Crystal, Space group, Case, Functional, Remark, Result
Sr3Au2In7, "C2/m, no. 12", "point defect Ga(In) (7-fold site), substitution level 1/21", r²SCAN+SOC, -, density of states within about 0.4 eV of the Fermi level 0.390 states/eV per atom
L12 TaCo3, "Pm-3m, no. 221", "point defect Be(Co), substitution level 1/24", HSE06 hybrid DFT, -, density of states within about 0.4 eV of the Fermi level 0.345 states/eV per atom
Pt5Au4, "I4/mmm, no. 139", "point defect V(Pt)^{0} (next to 6 Au and 6 Pt), 27-atom supercell", r2SCAN meta-GGA, -, density of states within about 0.4 eV of the Fermi level 0.927 states/eV per atom
Mo2V2S5Se3, P1, "Sb substituting for Mo (next to 3 S and 3 Se), 1 in 4", OFR2, -, density of states within about 0.4 eV of the Fermi level 0.535 states/eV per atom
Pd2In3, P-3m1, -, BEEF-vdW, doubtful, density of states within about 0.4 eV of the Fermi level 0.330 states/eV per atom
GeSi12C, "R3m, no. 160", "point defect Ga(Ge), substitution level 1/4", HSE06 hybrid DFT, -, density of states within about 0.4 eV of the Fermi level 0.063 states/eV per atom
Sn2Si6C7Ge, "R3m, no. 160", -, vdW-DF2, -, density of states within about 0.4 eV of the Fermi level 0.094 states/eV per atom
Au5Cu, "P-62m, no. 189", "point defect V(Au)^{0} (next to 10 Au and 2 Cu), 36-atom supercell", HSE06 hybrid DFT, -, density of states within about 0.4 eV of the Fermi level 0.276 states/eV per atom
Hf3Si2, P4/mbm, "Sn substituting for Si, 1 in 12", DFT (PBEsol), -, density of states within about 0.4 eV of the Fermi level 0.653 states/eV per atom
VRh6Al, "P4/mmm, no. 123", -, HSE06 hybrid DFT, -, density of states within about 0.4 eV of the Fermi level 0.485 states/eV per atom
Co5Ag2Cu, P3m1, -, TM, -, density of states within about 0.4 eV of the Fermi level 0.749 states/eV per atom; spin polarisation near the Fermi level -59.20 %; largest spin moment on one atom 1.812 μB
MgZr3Ti2, "P4/mmm, no. 123", "point defect V(Mg)^{0}, 24-atom supercell", r2SCAN meta-GGA, -, density of states within about 0.4 eV of the Fermi level 1.126 states/eV per atom
Y2Ir3Zn, "R-3m, no. 166", "point defect V(Ir)^{0}, 24-atom supercell", DFT-LDA, -, density of states within about 0.4 eV of the Fermi level 0.681 states/eV per atom
CuFeCoGe2, "Pmma, no. 51", "point defect Li(Cu), 12.5% Li substitution", vdW-DF3-opt1, -, density of states within about 0.4 eV of the Fermi level 0.643 states/eV per atom
Pd2CoNiSb8, P-1, -, rVV10, -, density of states within about 0.4 eV of the Fermi level 0.512 states/eV per atom; energy of mixing from PdNiSb4 and PdCoSb4 in the P21/c structure -0.501 meV/atom
TaNb6C3N4, Cm, "neutral B interstitial, 42-atom cell", r2SCAN meta-GGA, -, density of states within about 0.4 eV of the Fermi level 0.354 states/eV per atom